Calculated properties

Calculations on LiGeP in R3m with TPSS yield a harmonic mean of the directional hole effective masses of 0.442 m₀.
With PBEsol, we obtain for SbScO3 in R3m a harmonic mean of the directional hole effective masses of 1.667 m₀, a Hill-averaged shear modulus GH of 34.34 GPa, a polycrystalline Young's modulus (Hill) of 90.96 GPa, a median optical transition energy of 6.570 eV and a VRH Poisson's ratio of 0.325.